* rhombohedral caesium hexafluorobromate (CsBrF6) (R-3), (11-20) face, 11.9 Å film: HSE06@PBE calculated lowest direct band-gap energy E_dir 5.177 eV
* rock-salt silicon carbide, point defect Al_{Si}, 12.5% Al: PBE+D3 DOS within ~0.4 eV of E_F 0.196 states/eV per atom
* trigonal indium gallium aluminum phosphide (In2GaAl3P6) (P31m): PBE+D3(BJ) (remark: doubtful: it includes the strain energy of another functional's geometry) ΔH_f -0.40 eV per atom
* triclinic ordered Sn0.5Si0.25Ge0.25Se2 (P-1): MACE-MPA-0 (machine-learned potential) incompressibility 42 GPa